Task: estimate the r2SCAN+rVV10 result for the reaction Sn(NMe2)4 → Sn(NMe2)3* + NMe2* (dissociative adsorption) on bare HfO2(-111) in the monoclinic phase (1.31 nm² cell) (remark: crowded by its periodic images; the saddle covers only a later part of the step).
Answer: Bader charge of the reacting Hf atom at the transition state 2.71 e, Bader charge of the reacting O atom at the transition state -1.29 e, Bader charge of the reacting Sn atom at the transition state 2.14 e and Bader charge of the reacting N atom at the transition state -1.20 e